{"compound": "FrRbVS3", "space_group": "C2/m, no. 12", "method": "r2SCAN+rVV10 shifted to the HSE06 gap", "long-wavelength refractive index": 2.10, "ε∞": 4.41, "refractive index at 589 nm": 2.28, "long-wavelength Δn": 0.293, "refractive-index anisotropy at 589 nm": 0.483, "photon energy hν at the 1 per micron onset of direct absorption [eV]": 2.16}
{"compound": "NaRaSc(BO3)2", "space_group": "R-3, no. 148", "method": "r2SCAN shifted to the HSE06 gap", "long-wavelength refractive index": 1.73, "ε∞": 3.00, "refractive index at 589 nm": 1.75, "long-wavelength Δn": 0.058, "refractive-index anisotropy at 589 nm": 0.062, "Abbe number Vd": 51}
{"compound": "RbAg2PS4", "space_group": "I-42m, no. 121", "method": "r2SCAN+rVV10 shifted to the HSE06 gap", "long-wavelength refractive index": 2.31, "ε∞": 5.36, "refractive index at 589 nm": 2.43, "long-wavelength Δn": 0.137, "refractive-index anisotropy at 589 nm": 0.152, "photon energy hν at the 1 per micron onset of direct absorption [eV]": 3.40}
{"compound": "Mg2Cr2O7", "space_group": "C2/m", "method": "r2SCAN+U shifted to the HSE06 gap", "long-wavelength refractive index": 2.87, "ε∞": 8.24, "long-wavelength Δn": 1.456, "refractive-index anisotropy at 589 nm": 2.312, "photon energy hν at the 1 per micron onset of direct absorption [eV]": 1.03, "calculated excess of the optical onset over the energy gap [eV]": 0.04}
{"compound": "K2TlAsF6", "space_group": "P1", "method": "r2SCAN shifted to the HSE06 gap", "long-wavelength refractive index": 1.60, "ε∞": 2.56, "refractive index at 589 nm": 1.62, "long-wavelength Δn": 0.063, "refractive-index anisotropy at 589 nm": 0.068, "Abbe number Vd": 33}
{"compound": "C5H12CuIN2S", "space_group": "P-1, no. 2", "method": "r2SCAN+rVV10 shifted to the HSE06 gap", "long-wavelength refractive index": 1.81, "ε∞": 3.26, "refractive index at 589 nm": 1.85, "long-wavelength Δn": 0.241, "refractive-index anisotropy at 589 nm": 0.280, "Abbe number Vd": 24}
{"compound": "CuSbS3", "space_group": "R-3", "method": "r2SCAN+rVV10 shifted to the HSE06 gap", "long-wavelength refractive index": 3.26, "ε∞": 10.6, "refractive index at 589 nm": 3.88, "long-wavelength Δn": 0.582, "refractive-index anisotropy at 589 nm": 0.616, "photon energy hν at the 1 per micron onset of direct absorption [eV]": 0.99}
{"compound": "Ca3AlP3", "space_group": "P21/c", "method": "r2SCAN shifted to the HSE06 gap", "long-wavelength refractive index": 2.72, "ε∞": 7.39, "refractive index at 589 nm": 3.05, "long-wavelength Δn": 0.058, "refractive-index anisotropy at 589 nm": 0.108, "photon energy hν at the 1 per micron onset of direct absorption [eV]": 2.65}